Calculated properties

| Compound | Space group | Theory | Interband ε2 (3 eV) | Interband ε2 (5 eV) |
|---|---|---|---|---|
| Sc-Au-Ga compound Sc₂AuGa | #123 | r2SCAN meta-GGA | 13 | 9.2 |
| palladium gallium germanide (Pd₅Ga₂Ge) | #55 | r2SCAN meta-GGA | 9.6 | 7.9 |
| YB2C | Pbam | r2SCAN meta-GGA | 5.7 | 7.9 |
| V2Fe3Rh3 | Pmmm | r2SCAN meta-GGA | 23 | 7.4 |